First-principles data

Formula & Symmetry & System & Theory & Result \\
\hline
Mn-Au-Ga compound MnAu₂Ga & Fm-3m & substitutional germanium on the gallium site, 1 in 8 & DFT (r2SCAN) & lattice constant a 6.421 Å; mean distance from the doped site to its 8 nearest neighbours 2.840 Å; change in volume per atom 0.664 % \\
Ga₅Al₃Sb₈ (gallium aluminum antimonide) & Amm2 & neutral gallium vacancy (site 2 of 3), 32-atom cell & DFT (PBEsol) & theoretical widest gap near the Fermi level 0.284 eV; theoretical gap between filled and empty levels 0.000 eV \\